Simulation summary

compound  space group  case  expt.  functional  remark  result
La$_6$GeSb$_2$  No. 38  -  -  DFT-r2SCAN  -  formation energy -0.93 eV/atom
strontium chromium tantalum oxide Sr$_2$CrTaO$_6$  No. 124  -  -  DFT-r2SCAN  not the ground state  largest spin moment on one atom 2.771 μB; median energy of the optical transitions 7.328 eV; energy relative to the I4/m order 34.71 meV/atom
Y-Co compound YCo$_3$  No. 166  +0.8% uniaxial strain along [0001]  unstrained YCo3 (R-3m): saturation moment per atom = 0.38 μB (crystalline, average Co moment)  DFT-PBEsol  -  net magnetic moment 0.85 μB/atom
CoNi$_7$Si$_2$Ge$_2$  No. 6  -  -  TM  -  calculated band gap 0.00 eV